Computed values

HfNbC2 in P4/mmm
functional: vdW-DF
density of states within about 0.2 eV of the Fermi energy: 0.317 states/eV per atom
mean Fermi velocity ⟨vF⟩: 6.724 10⁵ m/s
shear modulus (VRH average): 190.4 GPa
polycrystalline Young's modulus (Hill): 457.6 GPa
elastic constant C11: 499.4 GPa
elastic constant C12: 154.1 GPa

Pb2ZrTiO6 in Pmm2, -2.4% biaxial strain in the (010) plane
functional: LDA
hole conductivity effective mass (directional harmonic mean): 0.443 m₀
strain energy: 11.79 meV per atom
avg. in-plane stress (+ = tension): -6.341 GPa

GeBiGaTe4 in I-4m2
functional: PET-OMat-S (machine-learned potential)
atomic volume: 32.0 Å3/atom

geikielite (MgTiO3) in R-3, at 9 GPa
functional: PBE+rVV10L
calculated Eg^dir: 3.703 eV
lab value: MgTiO3 (geikielite, R-3) at ambient pressure: band gap = 3.7 eV

InGaSeTe in Ima2
functional: LDA
calculated Eg^dir: 0.497 eV

Cr2Se3 in R-3, on the lattice of Cr2S3
functional: MACE-MPA-0 (machine-learned potential)
lowest optical phonon frequency at Γ (imaginary shown as negative): 98.68 cm-1

Ru7Co in Amm2, -1% uniaxial strain along [001]
functional: LDA
density of states within about 0.2 eV of the Fermi energy: 0.940 states/eV per atom

Rb2CdSnIBr5 in Pmmm, on the lattice of Rb2PbSnIBr5
functional: PBE
remark: doubtful: the gap is so narrow that the bands may be crossed or inverted
calculated Eg^dir: 1.258 eV